Computed values

When antipolar o-HfO2 (Pbca) with 6.25% Er cation substitution compensated by 1.56% vacancies on the O sublattice (in-plane lattice fixed to the polar phase's (001) plane at +2% biaxial strain, most stable orientation of this phase, one Hf30Er2O63 special quasirandom structure) is calculated with r2SCAN+rVV10, the mean Bader charge of Er is 2.22 e, the mean Bader charge of Hf is 2.73 e and the mean Bader charge of O is -1.37 e.

We ran r2SCAN+rVV10 on antipolar o-Hf0.5Zr0.5O2 (Pbca) with 6.25% Er cation substitution compensated by 1.56% vacancies on the O sublattice (in-plane lattice fixed to the polar phase's (001) plane at +2% biaxial strain, most stable orientation of this phase, one Hf15Zr15Er2O63 special quasirandom structure) and found that its mean Bader charge of Er is 2.20 e, its mean Bader charge of Hf is 2.73 e, its mean Bader charge of Zr is 2.69 e and its mean Bader charge of O is -1.36 e.